DFT results

## bare TiN(100), reaction [C5H7O2]* + Ru(EtCp)(dmpd) → dmpd* + [C5H7O2]Ru(EtCp)* (Ru(EtCp)(dmpd) = (2,4-dimethylpentadienyl)(ethylcyclopentadienyl)ruthenium) at a full inhibitor layer of acetylacetone (enol) (bound by Hacac → C5H7O2* + ½ H2; 3.4 per nm²), 1.78 nm² cell, gas at 10 Pa
transition-state theory on r2SCAN+rVV10 results
remark: not checked against measurements; from a constrained structure, not a true saddle; its electronic state is in doubt; the final products' energy is unknown; with estimated vibrations
log10 of the net turnover frequency in s⁻¹ at 150 °C, neglecting competing reactions: -72.7
log10 of the net turnover frequency in s⁻¹ at 250 °C, neglecting competing reactions: -59.1
log10 of the net turnover frequency in s⁻¹ at 350 °C, neglecting competing reactions: -49.8

## cubic zinc telluride ZnTe (#216), P_Te at the ISF on the (111) plane, defect charge of -1
r2SCAN results
remark: not checked against measurements
dopant segregation energy at the site closest to the fault plane, taken from the side of the polar fault with the lower dopant energy, negative values meaning segregation is favored: 0.049 eV
dopant segregation energy at the most favorable site near the fault, taken from the side of the polar fault with the lower dopant energy, negative values meaning segregation is favored: 0.027 eV